ordered Ba0.5Sr0.25Ca0.25 (Pmmm, no. 47) / r2SCAN / electron-phonon coupling constant λ 0.315 / electrons' mean free path at 300 K 7.684 nm
MoTa (Fd-3m, no. 227) / PBEsol / electron-phonon coupling constant λ 0.453 / electrons' mean free path at 300 K 11.56 nm
CuZnSi (F-43m, no. 216), same cell size and shape as AuCuSi / r2SCAN / electron-phonon coupling constant λ 0.432 / electrons' mean free path at 300 K 11.45 nm
Al / PBEsol / electron-phonon coupling constant λ 0.418 / electrons' mean free path at 300 K 22.38 nm; vs measured: electron–phonon coupling constant = 0.42 (fcc, proximity tunnelling spectroscopy)
RuMoZr2 (Fm-3m, no. 225) / r2SCAN / electron-phonon coupling constant λ 0.519 / electrons' mean free path at 300 K 5.881 nm
NbW3C2N2 (Pmm2, no. 25), same cell size and shape as Ta3NbC2N2 / PBEsol / electron-phonon coupling constant λ 0.465 / electrons' mean free path at 300 K 6.337 nm
bcc Ba / PBEsol / electron-phonon coupling constant λ 0.273 / electrons' mean free path at 300 K 9.168 nm
PtNb2Si2 (Immm, no. 71) / r2SCAN / electron-phonon coupling constant λ 0.304 / electrons' mean free path at 300 K 7.826 nm
LaScSi2 (Amm2, no. 38) / r2SCAN / electron-phonon coupling constant λ 0.384 / electrons' mean free path at 300 K 4.028 nm
LaAuSi (Pmmm), on the lattice of LaZnSi / PBEsol / electron-phonon coupling constant λ 0.526 / electrons' mean free path at 300 K 5.886 nm
Ir2LaB2 (Fddd, no. 70) / PBEsol / electron-phonon coupling constant λ 0.561 / electrons' mean free path at 300 K 4.024 nm
Nb5Ge (Cmmm, no. 65) / r2SCAN / electron-phonon coupling constant λ 0.569 / electrons' mean free path at 300 K 3.340 nm